- monoclinic MgGeN2 (space group P21/c), +2% biaxial strain in (010), no Poisson relaxation: revTPSS energy relative to the unstrained cell 2.627 meV/atom, mean in-plane stress, positive in tension 5.814 GPa
- tetragonal Mg4MnO5 (space group I4/mmm), under biaxial strain of -1% in the (001) plane: rigid-ion Morse (force field) energy relative to the unstrained cell 1.993 meV/atom, mean in-plane stress, positive in tension -3.324 GPa
- trigonal TiMo3N4 (space group P-3m1), under biaxial strain of -1% in the (0001) plane: SevenNet-l3i5 (machine-learned potential) energy relative to the unstrained cell 2.769 meV/atom, mean in-plane stress, positive in tension -4.370 GPa
- monoclinic NbW2Mo2 (space group Cm), under biaxial strain of +2.4% in the (001) plane: PET-MAD-S 1.6 (machine-learned potential) energy relative to the unstrained cell 19.74 meV/atom, mean in-plane stress, positive in tension 8.101 GPa
- PbSi4C7 (space group P-6), +0.75% uniaxial strain along [1-100]: PBE+D3(BJ) energy relative to the unstrained cell 1.056 meV/atom, uniaxial stress, positive in tension 3.438 GPa
- perovskite KMgF3 (space group Pm-3m), [110] axis strained uniaxially by +1.5%: PET-OMat-S (machine-learned potential) energy relative to the unstrained cell 0.961 meV/atom, uniaxial stress, positive in tension 1.538 GPa
- MgSiO3 (space group R3c), +3% uniaxial strain along [0001], other dimensions held: GGA-PBE energy relative to the unstrained cell 8.045 meV/atom, uniaxial stress, positive in tension 10.12 GPa
- CuAu-ordered CuInS2, [100] axis strained uniaxially by -2%: r²SCAN energy relative to the unstrained cell 2.229 meV/atom, uniaxial stress, positive in tension -1.685 GPa
- FeCoNi2B4 (space group Pm), -3.6% uniaxial strain along [100], other dimensions held: SevenNet-l3i5 (machine-learned potential) energy relative to the unstrained cell 15.25 meV/atom, uniaxial stress, positive in tension -17.68 GPa
- tetragonal La2Pt3Pd3 (space group P-4m2), under biaxial strain of -2% in the (100) plane: PET-OMAD-S (machine-learned potential) energy relative to the unstrained cell 12.90 meV/atom, mean in-plane stress, positive in tension -6.050 GPa
- Ba2PbHf3O9 (space group P4/mmm), +1.5% biaxial strain in the (110) plane, other dimensions held: GGA-PBE energy relative to the unstrained cell 7.153 meV/atom, mean in-plane stress, positive in tension 5.348 GPa
- rhombohedral NaPO3 (space group R-3c), under biaxial strain of -1.5% in the (0001) plane: GGA-PBE energy relative to the unstrained cell 1.698 meV/atom, mean in-plane stress, positive in tension -1.113 GPa
- MnGa2S4, ultrathin sheet, under an in-plane biaxial strain of +0.75%: PET-OMat-S (machine-learned potential) energy relative to the unstrained cell 0.746 meV/atom, mean in-plane stress, positive in tension 0.919 N/m
- tetragonal FeNi2 (space group I4/mmm), under biaxial strain of +1.6% in the (001) plane: SevenNet-0 (machine-learned potential) energy relative to the unstrained cell 1.783 meV/atom, mean in-plane stress, positive in tension 1.541 GPa
- trigonal BeZn3S4 (space group P3m1), under biaxial strain of +2% in the (11-20) plane: PET-OMat-S (machine-learned potential) energy relative to the unstrained cell 6.745 meV/atom, mean in-plane stress, positive in tension 2.813 GPa
- hexagonal InTe (space group P-6m2), under biaxial strain of +0.75% in the (0001) plane: PBE+D3(BJ) energy relative to the unstrained cell 0.494 meV/atom, mean in-plane stress, positive in tension 0.443 GPa